Relaxed structures from a DFT study of antisite disorder in Cu2Al3 (P-3m1); long-range order parameter 0.00, where 1 is ordered and 0 random

They can include metastable forms, forms that only their symmetry keeps from distorting, and reference structures, such as a clean host or a free molecule. Many lattices were held, and may come from another functional. Learned potentials proposed many of the starting structures, and made any amorphous part.

A periodic cell (120 Al and 80 Cu atoms), relaxed in PBEsol with the lattice free:
200
Lattice="-5.975 10.8402 4.9253 12.0176 7.2381 0.0645 -2.1395 3.7223 -15.1908" pbc="T T T"
Al -0.228 4.902 -14.611
Al 5.653 8.799 -14.499
Cu -0.024 7.429 -14.014
Al -2.248 6.256 -13.535
Al 0.394 10.003 -13.296
Al 2.005 6.065 -13.236
Al 3.63 10.154 -13.124
Al 6.029 13.373 -13.092
Al 7.697 9.554 -12.908
Al -1.8 8.646 -12.309
Cu -0.255 12.128 -12.113
Cu 3.882 12.457 -12.145
Cu 5.841 15.739 -12.093
Al -0.095 4.664 -11.99
Al 5.39 8.282 -12.047
Al 1.981 8.319 -11.654
Al 8.089 12.297 -11.626
Cu 1.958 10.982 -11.51
Al 5.78 10.991 -11.489
Al -3.455 14.025 -11.125
Al -0.202 14.514 -11.129
Al -4.195 9.35 -10.963
Al -2.115 11.236 -10.861
Al -1.803 6.416 -10.81
Cu -0.045 9.69 -10.807
Al -6.073 13.322 -10.791
Cu 1.919 5.976 -10.729
Al 1.621 18.043 -10.75
Cu 3.996 9.505 -10.578
Al 2.535 13.866 -10.627
Cu 7.962 10.072 -10.49
Al 5.494 13.685 -10.533
Al 4.074 16.821 -10.467
Cu -4.227 11.942 -9.697
Al 0.465 11.986 -9.714
Cu -2.147 15.606 -9.735
Cu -0.121 5.064 -9.588
Al 3.535 11.729 -9.624
Al -1.935 8.748 -9.544
Cu 1.759 15.839 -9.546
Al 3.8 19.712 -9.451
Al 3.471 7.355 -9.355
Al 6.259 8.534 -9.397
Cu 6.047 15.82 -9.36
Al 0.463 7.56 -9.282
Cu 1.967 9.71 -9.308
Al 9.645 11.371 -9.268
Al 8.008 14.103 -9.291
Al 6.315 11.375 -8.85
Al -0.299 17.001 -8.763
Al -2.097 12.94 -8.697
Cu -4.139 14.421 -8.654
Cu -0.083 14.429 -8.552
Cu 2.75 17.711 -8.385
Al -4.008 9.752 -8.291
Cu -6.302 13.371 -8.315
Al 3.847 15.137 -8.287
Cu -0.138 9.919 -8.201
Cu 2.122 13.289 -8.162
Al 5.414 17.973 -8.242
Cu -1.824 6.404 -8.147
Al 0.108 3.158 -8.039
Al 4.119 9.613 -8.033
Cu 5.962 13.726 -8.033
Al 1.634 5.5 -7.942
Cu 8.156 9.89 -7.926
Cu 8.032 12.375 -7.364
Cu 1.896 8.228 -7.266
Al -4.382 12.241 -7.194
Al -2.096 15.316 -7.226
Cu -1.998 8.743 -7.089
Al 0.023 12.222 -7.097
Al 4.198 12.29 -7.1
Cu 1.698 15.726 -7.058
Cu 3.862 19.555 -6.988
Cu 3.788 4.68 -6.947
Cu 2.06 10.718 -6.884
Cu -4.043 7.501 -6.784
Al 9.663 8.259 -6.768
Al 6.471 8.51 -6.791
Al -2.019 3.975 -6.544
Al 5.883 15.889 -6.505
Al 3.991 7.265 -6.431
Al -0.16 7.146 -6.325
Cu 1.713 18.447 -6.215
Cu 3.73 17.081 -6.112
Cu -4.078 14.349 -5.893
Al -0.27 16.902 -5.908
Cu -0.293 2.37 -5.702
Al -3.759 9.904 -5.652
Al -0.174 9.931 -5.737
Al -2.119 12.791 -5.672
Cu 2.039 12.864 -5.678
Cu 5.829 18.228 -5.74
Al 6.142 6.007 -5.639
Cu 2.015 6.059 -5.579
Cu -2.267 6.258 -5.564
Cu -6.428 13.46 -5.581
Cu 6.004 13.611 -5.586
Al 4.159 9.932 -5.472
Al 0.119 14.375 -5.521
Al 3.614 14.747 -5.514
Cu 8.144 9.688 -5.311
Al 1.79 3.6 -5.239
Cu -0.184 4.996 -4.834
Al 7.843 12.109 -4.834
Cu 8.187 7.222 -4.701
Al 1.82 8.349 -4.644
Cu -1.883 8.541 -4.641
Al -2.273 15.437 -4.553
Cu 1.805 16.263 -4.611
Al 4.063 4.9 -4.494
Cu 5.903 8.296 -4.464
Al -4.538 12.181 -4.491
Al 4.215 12.397 -4.496
Al 3.69 19.272 -4.547
Al -4.159 7.52 -4.217
Al 10.383 8.235 -4.031
Al 1.87 11.021 -3.992
Al -1.948 3.65 -3.779
Al -1.882 11.011 -3.759
Cu -0.158 7.12 -3.48
Al 6.1 10.531 -3.545
Al 4.009 16.772 -3.513
Al 1.688 13.758 -3.365
Cu 0.245 2.498 -3.188
Cu 0.073 9.597 -3.175
Al -0.184 16.8 -3.246
Al 1.885 5.742 -3.085
Al 3.905 8.798 -3.109
Cu -4.127 9.965 -3.133
Cu 6.145 13.011 -3.085
Cu -2.385 6.102 -3.02
Al 6.005 6.328 -2.972
Al -1.065 13.577 -3.03
Cu 8.275 9.203 -2.92
Al 6.073 15.503 -2.382
Cu -0.302 4.831 -2.211
Al -2.051 8.511 -2.23
Al 3.8 11.876 -2.099
Al -3.786 12.426 -2.082
Cu 1.912 15.846 -2.095
Cu 1.836 8.096 -2.007
Al 8.118 11.651 -2
Al 4.197 4.694 -1.889
Cu 6.017 8.553 -1.867
Al 0.307 11.766 -1.634
Al 11.644 7.759 -1.546
Al 1.532 3.374 -1.269
Al -5.881 10.804 -1.316
Al 8.125 7.365 -1.24
Cu -2.034 10.793 -1.223
Al -1.541 3.146 -0.912
Al -0.155 6.934 -0.902
Cu 5.827 10.881 -0.94
Al -3.538 6.781 -0.798
Al 3.879 7.239 -0.752
Al 3.898 16.482 -0.82
Cu -3.997 9.288 -0.73
Al 3.393 9.782 -0.657
Cu -1.939 13.279 -0.664
Al 5.761 13.369 -0.698
Al 2.22 13.501 -0.732
Cu 0.09 9.492 -0.636
Cu 2.103 5.661 -0.526
Cu 5.987 6.17 -0.469
Cu 8.1 9.679 -0.425
Cu -4.063 11.894 0.346
Cu -0.063 4.749 0.395
Al -1.9 8.573 0.48
Al 6.07 15.72 0.518
Cu 1.898 8.284 0.557
Al 5.971 8.793 0.567
Al 7.643 11.86 0.642
Al 4.374 4.634 0.707
Al 9.988 8.19 0.685
Al 4.057 11.885 0.771
Cu 4.023 14.4 0.821
Al 1.825 15.55 0.769
Al 1.442 11.059 0.856
Al -0.11 13.636 0.927
Al -1.699 11.356 1.23
Al -2.086 5.673 1.461
Cu -0.028 7.112 1.683
Al -4.041 9.753 1.718
Cu -2.781 13.678 1.716
Al 3.884 16.781 1.986
Al 3.809 9.434 2.057
Cu -0.129 9.521 2.067
Al 5.984 13.268 2.114
Al 2.118 13.388 2.489
Cu 0.134 11.981 2.837
Al -2.317 7.989 2.967
Cu -3.868 11.811 3.018
Cu 4.073 12.071 3.2
Al 6.056 15.652 3.191
Cu 1.927 15.779 3.216
Al -1.863 13.02 4.027
Cu 0.301 14.195 4.326
Cu 4.019 16.82 4.509

A periodic cell (120 Al and 80 Cu atoms), relaxed in PBEsol with the lattice free:
200
Lattice="-5.9853 10.8412 4.9537 11.9942 7.2123 0.0696 -2.1248 3.6808 -15.164" pbc="T T T"
Al -0.153 4.878 -14.586
Al 5.628 8.727 -14.478
Cu 0.005 7.413 -13.937
Al -2.207 6.187 -13.493
Al 2.062 6.005 -13.256
Al 0.428 9.946 -13.253
Al 3.624 10.135 -13.123
Al 6.039 13.323 -13.05
Al 7.665 9.476 -12.881
Al -1.773 8.604 -12.27
Cu -0.228 12.059 -12.058
Cu 3.88 12.419 -12.112
Cu 5.825 15.698 -12.057
Al -0.068 4.657 -11.974
Al 5.331 8.222 -12.029
Al 2.018 8.269 -11.642
Al 8.075 12.264 -11.563
Cu 1.985 10.929 -11.459
Al 5.778 10.939 -11.471
Al -3.431 13.947 -11.084
Al -0.181 14.445 -11.085
Al -4.167 9.276 -10.925
Al -2.119 11.185 -10.858
Al -1.791 6.398 -10.763
Cu -0.023 9.644 -10.76
Cu 1.945 5.924 -10.737
Al -6.052 13.29 -10.72
Al 1.612 17.987 -10.715
Al 2.529 13.809 -10.6
Cu 4.01 9.477 -10.535
Cu 7.963 10.026 -10.466
Al 5.497 13.637 -10.503
Al 4.061 16.783 -10.438
Cu -4.217 11.873 -9.665
Al 0.483 11.918 -9.671
Cu -2.14 15.521 -9.705
Cu -0.107 5.036 -9.575
Al 3.548 11.696 -9.576
Al -1.906 8.737 -9.483
Cu 1.749 15.79 -9.521
Al 6.24 8.506 -9.401
Al 3.788 19.702 -9.381
Al 3.483 7.306 -9.335
Al 0.49 7.517 -9.296
Cu 1.982 9.667 -9.26
Cu 6.023 15.774 -9.332
Al 9.635 11.328 -9.245
Al 7.995 14.065 -9.235
Al 6.313 11.337 -8.825
Al -2.091 12.863 -8.671
Al -0.314 16.937 -8.718
Cu -4.127 14.353 -8.621
Cu -0.078 14.37 -8.512
Cu 2.727 17.687 -8.361
Al -4.028 9.698 -8.251
Cu -6.292 13.345 -8.235
Al 3.837 15.126 -8.25
Al 5.375 17.914 -8.187
Cu -1.805 6.387 -8.12
Cu -0.087 9.816 -8.11
Cu 2.132 13.275 -8.109
Al 0.122 3.136 -8.019
Al 4.109 9.569 -7.973
Cu 5.931 13.685 -8.001
Al 1.646 5.469 -7.944
Cu 8.155 9.859 -7.903
Cu 1.944 8.116 -7.281
Cu 8.014 12.344 -7.333
Al -4.366 12.189 -7.158
Al -2.094 15.227 -7.191
Al 0.038 12.172 -7.08
Al 4.178 12.229 -7.05
Cu -2.015 8.72 -7.036
Cu 1.655 15.741 -7.048
Cu 3.794 4.666 -6.95
Cu 3.831 19.51 -6.931
Al 6.435 8.543 -6.795
Cu 2.036 10.589 -6.778
Cu -4.062 7.491 -6.747
Al 9.621 8.221 -6.727
Al -2.015 3.963 -6.535
Al 5.844 15.844 -6.417
Al -0.167 7.166 -6.313
Al 4.025 7.247 -6.319
Cu 1.675 18.4 -6.183
Cu 3.702 17.042 -6.078
Cu -4.071 14.294 -5.874
Al -0.314 16.853 -5.868
Cu -0.306 2.353 -5.695
Cu 5.798 18.191 -5.692
Al 6.23 6.014 -5.646
Cu 2.002 6.072 -5.586
Cu -2.265 6.247 -5.555
Al -3.746 9.895 -5.606
Al -0.258 9.984 -5.648
Al -2.098 12.72 -5.614
Cu 2.021 12.742 -5.632
Cu 5.973 13.556 -5.556
Cu -6.432 13.446 -5.532
Al 0.146 14.332 -5.503
Al 3.519 14.688 -5.529
Al 1.789 3.625 -5.41
Al 4.138 9.919 -5.39
Cu 8.117 9.645 -5.28
Cu -0.183 4.977 -4.837
Al 7.827 12.069 -4.807
Al 1.79 8.35 -4.653
Cu -1.899 8.508 -4.582
Cu 1.765 16.258 -4.602
Al 4.076 4.907 -4.522
Cu 8.198 7.203 -4.504
Cu 5.919 8.27 -4.472
Al -4.539 12.165 -4.451
Al 4.199 12.383 -4.456
Al -2.275 15.374 -4.522
Al 3.661 19.22 -4.493
Al -4.181 7.505 -4.189
Al 10.426 8.194 -3.985
Al 1.93 10.942 -3.864
Al -1.942 3.636 -3.786
Al -1.88 10.991 -3.638
Cu -0.141 7.077 -3.468
Al 6.069 10.484 -3.513
Al 3.959 16.714 -3.478
Al 1.704 13.661 -3.349
Cu 0.289 2.555 -3.198
Cu 2.977 2.954 -3.219
Al -0.206 16.808 -3.207
Al 1.827 5.569 -3.118
Al 3.919 8.5 -3.123
Cu 0.083 9.529 -3.147
Cu -4.148 9.932 -3.109
Cu -2.395 6.11 -3.016
Al 5.995 6.303 -2.976
Cu 6.136 12.961 -3.043
Al -1.031 13.58 -2.96
Cu 8.3 9.2 -2.881
Al 6.025 15.455 -2.349
Cu -0.359 4.816 -2.184
Al -2.06 8.51 -2.185
Cu 1.866 15.757 -2.129
Cu 1.839 7.949 -1.99
Al 8.128 11.622 -1.979
Al 3.805 11.997 -2.017
Al -3.776 12.346 -2.037
Al 4.165 4.726 -1.895
Cu 6.024 8.534 -1.849
Al 0.268 11.694 -1.626
Al 11.629 7.743 -1.504
Al 8.126 7.339 -1.251
Al -5.919 10.787 -1.308
Al 1.475 3.351 -1.177
Cu -2.042 10.764 -1.077
Cu 5.802 10.871 -0.965
Al -1.538 3.099 -0.908
Al -0.2 6.895 -0.876
Al -3.495 6.763 -0.762
Al 3.213 9.81 -0.807
Al 3.794 16.468 -0.785
Cu -4.031 9.263 -0.701
Al 2.07 13.472 -0.675
Al 3.888 7.274 -0.581
Cu 0.111 9.429 -0.63
Cu -1.959 13.271 -0.587
Al 5.8 13.358 -0.65
Cu 2.093 5.664 -0.527
Cu 5.981 6.158 -0.494
Cu 8.089 9.651 -0.404
Cu -0.068 4.723 0.411
Cu -4.119 11.903 0.376
Al -1.906 8.602 0.515
Cu 1.892 8.269 0.592
Al 5.949 8.855 0.578
Al 5.989 15.732 0.556
Al 4.387 4.619 0.691
Al 9.959 8.154 0.718
Al 7.61 11.827 0.657
Al 4.045 11.828 0.758
Cu 3.977 14.348 0.788
Al 1.799 15.516 0.834
Al 1.399 11.062 0.862
Al -0.215 13.674 1.118
Al -1.777 11.418 1.355
Al -2.085 5.638 1.479
Cu -0.042 7.099 1.688
Al -4.057 9.75 1.742
Al 3.778 9.416 2.026
Al 3.879 16.729 2.035
Cu -0.124 9.499 2.076
Al 5.957 13.269 2.114
Al 2.118 13.353 2.494
Cu 0.154 11.926 2.871
Al -2.377 7.945 2.981
Cu -3.887 11.816 3.044
Cu 4.075 12.055 3.203
Al 6.055 15.63 3.243
Cu 1.914 15.748 3.261
Al -1.85 13.003 3.938
Cu 0.286 14.152 4.332
Cu 3.982 16.794 4.556

A periodic cell (120 Al and 80 Cu atoms), relaxed in PBEsol with the lattice free:
200
Lattice="4.085 -6.9791 10.1009 10.3934 -3.5105 -10.1905 10.3911 10.596 5.0698" pbc="T T T"
Cu 10.366 -3.432 -9.17
Cu 8.975 -2.709 -7.085
Al 14.53 1.026 -7.067
Al 12.319 -2.206 -6.959
Cu 12.629 -4.816 -6.02
Cu 14.596 -1.202 -5.874
Cu 10.365 -1.056 -5.836
Cu 16.306 2.352 -5.647
Cu 10.658 -3.448 -5.288
Cu 12.552 0.129 -5.326
Cu 18.494 3.715 -4.934
Al 10.284 1.087 -4.651
Al 14.267 3.653 -4.706
Al 8.643 -2.357 -4.586
Cu 10.348 -5.733 -4.51
Cu 12.701 -2.277 -4.549
Al 16.577 5.254 -4.391
Al 14.881 0.807 -4.276
Al 12.259 -4.518 -3.512
Al 10.888 -1.252 -3.391
Cu 5.433 -1.098 -3.403
Al 12.487 1.907 -3.433
Cu 8.246 -4.491 -3.282
Al 7.894 -0.168 -3.274
Al 16.768 2.619 -3.304
Cu 18.78 5.735 -3.286
Al 14.612 -1.696 -3.152
Al 12.635 4.461 -2.623
Al 16.958 7.198 -2.461
Al 10.094 1.171 -2.058
Al 18.858 1.226 -2.13
Al 20.856 5.458 -2.054
Cu 12.607 -2.479 -2.003
Al 16.461 0.088 -2.049
Cu 6.176 1.215 -2.01
Cu 16.708 4.741 -1.998
Al 8.755 -2.468 -1.935
Cu 16.668 -2.342 -1.909
Al 14.962 -5.896 -1.823
Cu 10.17 -5.663 -1.74
Al 6.06 -3.707 -1.71
Al 14.287 1.428 -1.505
Al 6.08 -1.078 -1.028
Al 12.449 -4.811 -0.941
Cu 14.688 -3.532 -0.909
Al 20.552 2.852 -0.935
Al 10.763 -1.192 -0.764
Cu 18.727 -1.005 -0.771
Cu 8.348 -0.196 -0.765
Al 11.977 2.621 -0.777
Al 14.735 5.66 -0.821
Cu 8.139 -4.496 -0.669
Cu 14.57 -1.032 -0.723
Cu 8.249 2.404 -0.707
Al 16.69 2.619 -0.691
Al 18.595 5.761 -0.68
Al 14.383 -8.302 -0.564
Cu 16.82 -4.732 -0.629
Cu 4.153 -0.11 0.198
Al 22.844 3.464 0.222
Al 12.175 5.113 0.265
Cu 11.337 -6.519 0.374
Al 10.282 -3.878 0.437
Cu 13.974 -6.049 0.482
Al 12.758 -2.461 0.453
Al 6.485 1.161 0.539
Al 16.856 -2.519 0.564
Al 7.813 -2.283 0.624
Al 12.847 0.291 0.58
Al 10.062 1.07 0.604
Al 18.739 1.224 0.557
Cu 10.136 3.621 0.63
Cu 18.636 3.641 0.632
Al 16.531 7.259 0.623
Cu 12.25 -9.12 0.664
Al 4.595 -2.533 0.744
Cu 2.156 1.431 0.659
Al 14.361 3.141 0.728
Cu 7.633 4.4 0.671
Cu 16.489 4.738 0.723
Al 16.193 0.196 0.76
Al 13.91 7.965 0.774
Al 16.419 -6.516 1.135
Al 14.823 -3.889 1.648
Al 2.378 -0.911 1.64
Cu 14.594 -8.095 1.816
Cu 12.33 -4.609 1.768
Cu 8.228 -4.435 1.849
Cu 14.495 -1.265 1.841
Al 4.211 2.116 1.842
Cu 10.192 -8.121 1.87
Al 10.38 -1.293 1.869
Cu 6.078 -1.007 1.92
Al 18.671 -1.021 1.882
Cu 16.611 2.43 1.89
Al 20.611 2.766 1.911
Al 14.511 5.626 1.93
Al 11.991 2.48 2.024
Cu 10.202 5.796 1.993
Al 8.326 2.538 2.071
Cu 12.405 -7.155 2.562
Al 10.126 -5.84 2.775
Cu 18.443 -3.401 2.774
Al 14.624 1.193 2.766
Al 10 8.244 2.854
Cu 14.475 -5.882 2.973
Cu 9.936 0.901 3.036
Al 22.632 1.484 2.958
Al 18.139 4.05 3.032
Al 12.219 4.957 3.03
Cu 10.405 -3.441 3.141
Al 8.028 5.051 3.146
Al 12.716 -2.502 3.179
Al 6.397 1.073 3.248
Cu 6.388 -5.39 3.317
Al 20.778 -2.53 3.25
Al 8.079 -2.242 3.302
Al 16.431 -1.959 3.298
Al 18.321 1.189 3.298
Al 4.42 -2.442 3.363
Al 13.94 8.654 3.413
Al 12.301 0.205 3.503
Al 16.42 -4.616 3.745
Cu 6.354 3.473 4.109
Al 12.288 -5.007 4.187
Cu 8.471 -4.535 4.265
Cu 18.675 -1.077 4.321
Al 10.823 -7.93 4.368
Cu 10.282 -1.244 4.361
Cu 6.251 -1.136 4.425
Cu 14.387 -0.985 4.376
Al 22.903 -0.724 4.418
Al 16.258 2.657 4.408
Al 10.217 5.906 4.443
Al 20.554 2.078 4.479
Cu 8.459 2.239 4.53
Al 14.128 5.949 4.544
Cu 4.314 -4.627 4.597
Al 12.428 2.854 4.599
Al 8.247 -6.882 4.888
Al 4.214 -0.055 4.934
Al 6.466 -3.403 5.356
Al 16.586 -0.129 5.399
Al 10.597 1.024 5.437
Al 14.731 -3.218 5.473
Al 10.562 8.316 5.495
Cu 10.336 -5.687 5.572
Al 8.204 -0.32 5.576
Al 14.098 1.132 5.567
Cu 8.104 4.695 5.594
Al 12.288 -1.678 5.741
Cu 6.237 1.307 5.661
Al 19.011 3.996 5.655
Cu 18.411 1.517 5.79
Cu 14.504 3.657 5.839
Al 16.52 5.38 5.768
Al 5.959 -6.047 5.938
Al 9.756 -3.193 5.875
Cu 4.066 -2.336 5.878
Cu 12.24 5.039 5.898
Al 10.241 3.613 6.084
Cu 8.114 -4.91 6.717
Al 12.177 -4.389 6.835
Cu 9.975 6.263 6.834
Cu 5.973 -0.924 6.921
Cu 18.604 -0.933 6.853
Al 8.1 2.248 6.922
Al 3.973 -4.59 6.991
Cu 10.165 -1.005 6.996
Al 16.713 2.949 7.032
Cu 14.464 5.989 7.083
Al 14.425 -1.106 7.229
Al 12.323 7.161 7.324
Al 12.507 3.043 7.478
Al 7.629 -2.659 7.816
Al 10.45 1.405 8.034
Cu 12.31 -2.301 8.076
Cu 6.081 -4.764 8.202
Al 14.501 1.467 8.166
Al 16.666 -0.001 8.32
Al 18.812 1.529 8.311
Cu 14.733 3.887 8.323
Cu 10.074 -3.227 8.552
Al 8.362 -0.124 8.566
Cu 12.452 5.15 8.714
Al 5.513 -7.161 8.997
Al 8.272 -4.846 9.277
Cu 10.772 -0.792 9.416
Cu 16.558 2.437 9.409
Al 12.433 1.404 9.732
Al 13.457 -1.112 9.757
Al 10.723 3.67 9.761
Al 8.606 -2.261 10.451
Al 15.209 0.64 10.62
Al 13.758 3.693 10.564
Al 9.807 0.911 10.779
Cu 12.096 0.037 11.672
Cu 16.18 2.317 11.979
Al 11.802 2.619 12.019
Cu 10.029 -1.217 12.107
